1. Ga_Al near the a-Al2O3/a-InGa3Zn2O8 interface, 4.8 Å into the amorphous Al2O3 from interface 2, at a site bonded to 5 O, Fermi level at the VBM of amorphous InGa3Zn2O8, against α-Ga and fcc Al: r²SCAN (remark: one site in one model; not checked against measurements) formation energy of the 0 charge state 2.89 eV